[MS1] BiOSc3 (Pm-3m): DOS within ~0.2 eV of EF = 1.117 states/eV per atom
[SCAN] MoReS4 (P-6m2), external pressure of 1 GPa: DOS within ~0.2 eV of EF = 0.456 states/eV per atom, spin polarisation in the vicinity of the Fermi level = 44.67 %, largest local spin magnetic moment μ_spin = 0.629 Bohr magnetons
[WC] Fe2Pt7 (P-31m), +1.5% [0001] uniaxial strain, lateral dimensions fixed: DOS within ~0.2 eV of EF = 0.903 states/eV per atom, spin polarisation in the vicinity of the Fermi level = -23.50 %, largest local spin magnetic moment μ_spin = 3.206 Bohr magnetons
[HSE06] AlGaMn2 (P4/mmm): DOS within ~0.2 eV of EF = 0.369 states/eV per atom, spin polarisation in the vicinity of the Fermi level = -25.12 %, largest local spin magnetic moment μ_spin = 4.229 Bohr magnetons
[PBEsol] Ti4CoAl3 (Cm), +1% biaxial strain in the (001) plane: DOS within ~0.2 eV of EF = 0.939 states/eV per atom, elastic strain energy = 1.613 meV per atom, direction-averaged in-plane stress σip (positive for tension) = 1.792 GPa
[r²SCAN] SnGe (C2/m): DOS within ~0.2 eV of EF = 0.401 states/eV per atom
[SCAN+rVV10] Ni2PdPt2Ru (P4/mmm), +2% isotropic strain within the (001) plane (remark: doubtful): DOS within ~0.2 eV of EF = 1.028 states/eV per atom, spin polarisation in the vicinity of the Fermi level = -49.37 %, largest local spin magnetic moment μ_spin = 0.911 Bohr magnetons
[PBEsol] Ir3Nb2 (I4/mmm): DOS within ~0.2 eV of EF = 0.890 states/eV per atom